Within DD-PBE0 on HSE06 geometries, Be_{Ga}-Mn_{Ga} in wurtzite GaN (charge q = +1, electron spin 1, symmetry ≈ Cs) is found to have a total spin population on the Be atoms of 0.01 electrons, a total spin population on the Ga atoms of 0.10 electrons, a total spin population on the Mn atoms of 2.06 electrons and a total spin population on the N atoms of -0.16 electrons.